At the LAK with a full core hole on r2SCAN geometries level, an O atom (of a hydroxyl; neighbours Zn at 2.03 Å (which has 5 O), Zn at 2.10 Å (4 O), In at 2.23 Å (5 O); H at 0.976 Å; 0.98 Å from the defect) at interstitial H (charge +1; as a hydroxyl; nearest metals Zn at 2.5 Å, Zn at 2.6 Å, In at 2.8 Å, Zn at 2.9 Å and Zn at 3.0 Å) in a-InGaZnO (In:Ga:Zn = 2:1:2) (broadened by 1 eV, energy scale aligned to the experimental peak of ZnO) (remark: such values missed their lab check; a learned potential made the glass) shows a leading-edge position of the O K-edge XAS at σ_abs = 0.25 Mb of 533.84 eV, an E_centroid (O K-edge XAS, 528–548 eV) of 539.02 eV, an O K-edge XANES peak energy (peak 1 of 4) of 535.9 eV, an O K-edge XAS peak position (peak 2 of 4) of 537.2 eV, a hν at O K-edge XAS peak 3 of 4 of 539.1 eV and a 4th peak energy in O K-XANES (of 4 peaks) of 544.7 eV.

According to LAK with a full core hole on r2SCAN geometries, an O atom (neighbours Zn at 1.98 Å (which has 4 O), Zn at 1.99 Å (4 O), In at 2.24 Å (6 O), In at 2.38 Å (6 O)) in a-InGaZnO (In:Ga:Zn = 5:1:3) (defect-free, melt-quenched sample 1, broadened by 1 eV, energy scale aligned to the experimental peak of ZnO) (remark: such values missed their lab check; a learned potential made the glass) has a leading-edge position of the O K-edge XAS at σ_abs = 0.25 Mb of 531.44 eV, an E_centroid (O K-edge XAS, 528–548 eV) of 538.08 eV, an O K-edge XANES peak energy (peak 1 of 4) of 533.5 eV, an O K-edge XAS peak position (peak 2 of 4) of 536.3 eV, a hν at O K-edge XAS peak 3 of 4 of 537.9 eV and a 4th peak energy in O K-XANES (of 4 peaks) of 542.8 eV.

According to r2SCAN with a full core hole, an O atom (neighbours In at 2.16 Å (which has 5 O), In at 2.16 Å (6 O), In at 2.19 Å (5 O), In at 2.29 Å (5 O)) in a-InGaZnO (In:Ga:Zn = 10:1:1) (defect-free, melt-quenched sample 3, broadened by 1 eV, energy scale aligned to the experimental peak of ZnO) (remark: such values missed their lab check; a learned potential made the glass) has a leading-edge position of the O K-edge XAS at σ_abs = 0.25 Mb of 531.70 eV, an E_centroid (O K-edge XAS, 528–548 eV) of 538.02 eV, an O K-edge XANES peak energy (peak 1 of 2) of 533.3 eV and an O K-edge XAS peak position (peak 2 of 2) of 536.1 eV.

According to r2SCAN with a full core hole, the mean spectrum of 32 random O atoms in amorphous indium-gallium oxide (1:1 In:Ga) (pristine, broadened by 1 eV, energies aligned to the experimental peak of ZnO) (remark: such values missed their lab check; a learned potential made the glass) has a leading-edge position of the O K-edge XAS at σ_abs = 0.25 Mb of 531.91 eV, an E_centroid (O K-edge XAS, 528–548 eV) of 538.54 eV, an O K-edge XANES peak energy (peak 1 of 2) of 534.5 eV and an O K-edge XAS peak position (peak 2 of 2) of 537.8 eV.

At the r2SCAN with a full core hole level, an O atom (neighbours Ga at 1.89 Å (which has 5 O), Ga at 1.94 Å (5 O), In at 2.05 Å (6 O)) in a-InGaZnO (In:Ga:Zn = 2:1:1) (defect-free, melt-quenched sample 4, broadened by 1 eV, energy scale aligned to the experimental peak of ZnO) (remark: such values missed their lab check; a learned potential made the glass) shows a leading-edge position of the O K-edge XAS at σ_abs = 0.25 Mb of 532.16 eV, an E_centroid (O K-edge XAS, 528–548 eV) of 539.26 eV, an O K-edge XANES peak energy (peak 1 of 3) of 533.9 eV, an O K-edge XAS peak position (peak 2 of 3) of 540.1 eV and a hν at O K-edge XAS peak 3 of 3 of 545.4 eV.

At the r2SCAN with a full core hole level, an O atom (neighbours Zn at 1.97 Å (which has 4 O), Ga at 2.01 Å (6 O), In at 2.11 Å (5 O), In at 2.54 Å (5 O)) in non-crystalline InGaZnO4 (defect-free, melt-quenched sample 5, broadened by 1 eV, energy scale aligned to the experimental peak of ZnO) (remark: such values missed their lab check; a learned potential made the glass) shows a leading-edge position of the O K-edge XAS at σ_abs = 0.25 Mb of 531.72 eV, an E_centroid (O K-edge XAS, 528–548 eV) of 538.41 eV, an O K-edge XANES peak energy (peak 1 of 5) of 533.0 eV, an O K-edge XAS peak position (peak 2 of 5) of 534.9 eV, a hν at O K-edge XAS peak 3 of 5 of 538.5 eV and a 4th peak energy in O K-XANES (of 5 peaks) of 543.6 eV.

According to LAK with a full core hole on r2SCAN geometries, an O atom (neighbours Ga at 1.82 Å (which has 4 O), In at 2.19 Å (6 O), In at 2.31 Å (6 O), In at 2.41 Å (6 O)) in amorphous indium-gallium oxide (3:1 In:Ga) (defect-free, melt-quenched sample 3, broadened by 1 eV, energy scale aligned to the experimental peak of ZnO) (remark: such values missed their lab check; a learned potential made the glass) has a leading-edge position of the O K-edge XAS at σ_abs = 0.25 Mb of 532.24 eV, an E_centroid (O K-edge XAS, 528–548 eV) of 538.07 eV, an O K-edge XANES peak energy (peak 1 of 4) of 534.0 eV, an O K-edge XAS peak position (peak 2 of 4) of 536.2 eV, a hν at O K-edge XAS peak 3 of 4 of 538.8 eV and a 4th peak energy in O K-XANES (of 4 peaks) of 541.2 eV.

At the LAK with a full core hole on r2SCAN geometries level, an O atom (neighbours Ga at 1.87 Å (which has 4 O), Zn at 1.96 Å (4 O), Zn at 2.04 Å (4 O), In at 2.17 Å (5 O)) in a-InGaZnO (In:Ga:Zn = 3:1:2) (defect-free, melt-quenched sample 1, broadened by 1 eV, energy scale aligned to the experimental peak of ZnO) (remark: such values missed their lab check; a learned potential made the glass) shows a leading-edge position of the O K-edge XAS at σ_abs = 0.25 Mb of 532.35 eV, an E_centroid (O K-edge XAS, 528–548 eV) of 538.64 eV, an O K-edge XANES peak energy (peak 1 of 2) of 534.1 eV and an O K-edge XAS peak position (peak 2 of 2) of 536.1 eV.

According to LAK with a full core hole on r2SCAN geometries, an O atom (neighbours Ga at 1.84 Å (which has 5 O), Zn at 1.96 Å (4 O), In at 2.09 Å (6 O)) in a-InGaZnO (In:Ga:Zn = 1:1:2) (defect-free, melt-quenched sample 1, broadened by 1 eV, energy scale aligned to the experimental peak of ZnO) (remark: such values missed their lab check; a learned potential made the glass) has a leading-edge position of the O K-edge XAS at σ_abs = 0.25 Mb of 532.32 eV, an E_centroid (O K-edge XAS, 528–548 eV) of 538.19 eV, an O K-edge XANES peak energy (peak 1 of 2) of 534.4 eV and an O K-edge XAS peak position (peak 2 of 2) of 537.8 eV.

According to r2SCAN with a full core hole, an O atom (neighbours Ga at 1.94 Å (which has 5 O), Zn at 1.99 Å (5 O), In at 2.07 Å (6 O), In at 2.20 Å (5 O)) in a-InGaZnO (In:Ga:Zn = 5:1:6) (defect-free melt-quenched model 3, after rearrangement to a lower-energy configuration, 1 eV broadening, energies calibrated against the measured peak of ZnO) (remark: such values missed their lab check; a learned potential made the glass) has a leading-edge position of the O K-edge XAS at σ_abs = 0.25 Mb of 532.22 eV, an E_centroid (O K-edge XAS, 528–548 eV) of 538.69 eV, an O K-edge XANES peak energy (peak 1 of 2) of 534.2 eV and an O K-edge XAS peak position (peak 2 of 2) of 535.8 eV.

At the r2SCAN with a full core hole level, an O atom (neighbours Ga at 1.81 Å (which has 4 O), Zn at 2.03 Å (5 O), Zn at 2.03 Å (5 O), In at 2.49 Å (6 O)) in a-InGaZnO (In:Ga:Zn = 1:3:6) (defect-free, melt-quenched sample 4, broadened by 1 eV, energy scale aligned to the experimental peak of ZnO) (remark: such values missed their lab check; a learned potential made the glass) shows a leading-edge position of the O K-edge XAS at σ_abs = 0.25 Mb of 532.13 eV, an E_centroid (O K-edge XAS, 528–548 eV) of 538.54 eV, an O K-edge XANES peak energy (peak 1 of 2) of 534.1 eV and an O K-edge XAS peak position (peak 2 of 2) of 539.9 eV.

At the r2SCAN with half a core hole level, an O atom (neighbours Ga at 1.84 Å (which has 4 O), Ga at 1.95 Å (5 O), Ga at 1.99 Å (6 O)) in non-crystalline Ga2O3 (defect-free, melt-quenched sample 1, broadened by 1 eV, energy scale aligned to the experimental peak of ZnO) (remark: such values missed their lab check; a learned potential made the glass) shows a leading-edge position of the O K-edge XAS at σ_abs = 0.25 Mb of 532.96 eV, an E_centroid (O K-edge XAS, 528–548 eV) of 539.36 eV, an O K-edge XANES peak energy (peak 1 of 2) of 534.5 eV and an O K-edge XAS peak position (peak 2 of 2) of 539.5 eV.

At the r2SCAN with half a core hole level, an O atom (neighbours In at 2.03 Å (which has 6 O), In at 2.06 Å (5 O), In at 2.11 Å (6 O)) in amorphous In2O3 (defect-free, quenched sample 3, 1 eV broadening, energy scale calibrated to ZnO's measured peak) (remark: such values missed their lab check; a learned potential made the glass) shows a leading-edge position of the O K-edge XAS at σ_abs = 0.25 Mb of 531.13 eV, an E_centroid (O K-edge XAS, 528–548 eV) of 538.46 eV, an O K-edge XANES peak energy (peak 1 of 4) of 533.1 eV, an O K-edge XAS peak position (peak 2 of 4) of 535.2 eV, a hν at O K-edge XAS peak 3 of 4 of 539.1 eV and a 4th peak energy in O K-XANES (of 4 peaks) of 541.2 eV.

According to r2SCAN with half a core hole, an O atom (neighbours Ga at 1.87 Å (which has 4 O), Ga at 1.95 Å (5 O), In at 2.16 Å (5 O), Zn at 2.24 Å (6 O)) in a-InGaZnO (In:Ga:Zn = 2:2:1) (defect-free, melt-quenched sample 3, broadened by 1 eV, energy scale aligned to the experimental peak of ZnO) (remark: such values missed their lab check; a learned potential made the glass) has a leading-edge position of the O K-edge XAS at σ_abs = 0.25 Mb of 532.35 eV, an E_centroid (O K-edge XAS, 528–548 eV) of 539.16 eV, an O K-edge XANES peak energy (peak 1 of 3) of 535.5 eV, an O K-edge XAS peak position (peak 2 of 3) of 540.7 eV and a hν at O K-edge XAS peak 3 of 3 of 544.9 eV.

At the r2SCAN with a full core hole level, an O atom (neighbours Ga at 2.00 Å (which has 5 O), Zn at 2.09 Å (4 O), Ga at 2.10 Å (5 O), In at 2.10 Å (5 O)) in a-InGaZnO (In:Ga:Zn = 1:2:1) (defect-free, melt-quenched sample 1, broadened by 1 eV, energy scale aligned to the experimental peak of ZnO) (remark: such values missed their lab check; a learned potential made the glass) shows a leading-edge position of the O K-edge XAS at σ_abs = 0.25 Mb of 531.70 eV, an E_centroid (O K-edge XAS, 528–548 eV) of 538.63 eV, an O K-edge XANES peak energy (peak 1 of 3) of 534.0 eV, an O K-edge XAS peak position (peak 2 of 3) of 536.2 eV and a hν at O K-edge XAS peak 3 of 3 of 540.8 eV.

According to LAK with a full core hole on r2SCAN geometries, an O atom (neighbours Ga at 1.84 Å (which has 5 O), Ga at 1.85 Å (4 O), In at 2.21 Å (5 O)) in a-InGaZnO (In:Ga:Zn = 1:3:2) (defect-free melt-quenched model 2, after rearrangement to a lower-energy configuration, 1 eV broadening, energies calibrated against the measured peak of ZnO) (remark: such values missed their lab check; a learned potential made the glass) has a leading-edge position of the O K-edge XAS at σ_abs = 0.25 Mb of 531.94 eV, an E_centroid (O K-edge XAS, 528–548 eV) of 538.83 eV, an O K-edge XANES peak energy (peak 1 of 4) of 535.2 eV, an O K-edge XAS peak position (peak 2 of 4) of 537.1 eV, a hν at O K-edge XAS peak 3 of 4 of 540.8 eV and a 4th peak energy in O K-XANES (of 4 peaks) of 546.4 eV.

At the r2SCAN with half a core hole level, an O atom (of a hydroxyl; neighbours Zn at 2.02 Å (which has 4 O), Zn at 2.05 Å (4 O), In at 2.30 Å (6 O); H at 0.993 Å; 0.99 Å from the defect) at interstitial H (charge +1; as a hydroxyl; nearest metals Zn at 2.3 Å, Zn at 2.4 Å, In at 2.7 Å, In at 2.8 Å and Ga at 2.9 Å) in a-InGaZnO (In:Ga:Zn = 4:2:3) (broadened by 1 eV, energy scale aligned to the experimental peak of ZnO) (remark: such values missed their lab check; a learned potential made the glass; the structure isn't a minimum in HSE06; includes a lasting rearrangement of the glass) shows a leading-edge position of the O K-edge XAS at σ_abs = 0.25 Mb of 533.61 eV, an E_centroid (O K-edge XAS, 528–548 eV) of 540.07 eV, an O K-edge XANES peak energy (peak 1 of 3) of 536.7 eV, an O K-edge XAS peak position (peak 2 of 3) of 538.8 eV and a hν at O K-edge XAS peak 3 of 3 of 541.2 eV.

According to LAK with a full core hole on r2SCAN geometries, an O atom (neighbours Zn at 1.92 Å (which has 4 O), In at 2.16 Å (6 O), In at 2.17 Å (6 O), In at 2.24 Å (5 O)) in a-InGaZnO (In:Ga:Zn = 4:1:1) (defect-free, melt-quenched sample 4, broadened by 1 eV, energy scale aligned to the experimental peak of ZnO) (remark: such values missed their lab check; a learned potential made the glass) has a leading-edge position of the O K-edge XAS at σ_abs = 0.25 Mb of 532.13 eV, an E_centroid (O K-edge XAS, 528–548 eV) of 538.13 eV, an O K-edge XANES peak energy (peak 1 of 3) of 533.6 eV, an O K-edge XAS peak position (peak 2 of 3) of 536.5 eV and a hν at O K-edge XAS peak 3 of 3 of 538.2 eV.

At the LAK with a full core hole on r2SCAN geometries level, an O atom (neighbours Zn at 1.99 Å (which has 4 O), Zn at 2.01 Å (4 O), Zn at 2.11 Å (4 O), In at 2.18 Å (6 O)) in a-InGaZnO (In:Ga:Zn = 1:1:4) (defect-free, melt-quenched sample 4, broadened by 1 eV, energy scale aligned to the experimental peak of ZnO) (remark: such values missed their lab check; a learned potential made the glass) shows a leading-edge position of the O K-edge XAS at σ_abs = 0.25 Mb of 531.88 eV, an E_centroid (O K-edge XAS, 528–548 eV) of 538.15 eV, an O K-edge XANES peak energy (peak 1 of 3) of 534.6 eV, an O K-edge XAS peak position (peak 2 of 3) of 537.2 eV and a hν at O K-edge XAS peak 3 of 3 of 544.0 eV.

According to r2SCAN with a full core hole, an O atom (neighbours Ga at 1.88 Å (which has 4 O), Zn at 2.04 Å (3 O), In at 2.12 Å (5 O), Zn at 2.15 Å (5 O); 2.56 Å from the defect) at an O vacancy (charge 0; the missing O was bonded to 2 In and 2 Zn; nearest metals In at 1.8 Å, Zn at 2.0 Å, Zn at 2.1 Å, In at 2.4 Å and Zn at 3.2 Å) in a-InGaZnO (In:Ga:Zn = 3:1:1) (broadened by 1 eV, energy scale aligned to the experimental peak of ZnO) (remark: such values missed their lab check; a learned potential made the glass) has a leading-edge position of the O K-edge XAS at σ_abs = 0.25 Mb of 531.98 eV, an E_centroid (O K-edge XAS, 528–548 eV) of 538.43 eV, an O K-edge XANES peak energy (peak 1 of 2) of 534.6 eV and an O K-edge XAS peak position (peak 2 of 2) of 538.0 eV.